Calculated properties

thermal ALD of Mo on Mo(110) from MoO2Br2, then CO, doses: 10 Pa for 2 s then 100 Pa for 10 s, with 5 s purges | a mean-field microkinetic model on r²SCAN+rVV10//rev-vdW-DF2 (worse than guessing on published processes) (remark: this model missed its lab check; saturation is unsure, as dense layers rebuild the surface; no growth of Mo; that may be false, as this functional puts deposition too far uphill) | net areal density of Mo atoms added per cycle at 200 °C: 0.00 atoms/nm²